hybrid DFT (HSE06) gives interstitial H near the interface of nitrided SiO2 on 4H-SiC(11-20) (1.5 Å into the 4H-SiC from interface 2, bonded to 1 N at charge +1, bonded to 2 Si at charge -1) (remark: one site in one model; a metastable level; this method missed its lab check) a (+1/0) charge transition level above the VBM of 4H-SiC of 2.09 eV, an E_C − ε(+1/0) of 4H-SiC of 1.04 eV, a (+1/0) charge transition level above the a-SiO2 VBM of 4.69 eV and a (+1/0) charge transition level below the CBM of amorphous SiO2 of 2.78 eV.
hybrid DFT (HSE06) gives a V_O centre in the near-interface region of the Al2O3/4H-SiC(0001) system (3.1 Å into the amorphous Al2O3 from interface 2, the C face, (000-1), of 4H-SiC against Al2O3, at a site bonded to 3 Al) (remark: one site in one model; a lower structure may be missing; this method missed its lab check) a (+2/+1) charge transition level above the VBM of 4H-SiC of 1.03 eV, an E_C − ε(+2/+1) of 4H-SiC of 2.11 eV, a (+2/+1) charge transition level above the a-Al2O3 VBM of 3.19 eV and a (+2/+1) charge transition level below the CBM of amorphous Al2O3 of 2.25 eV.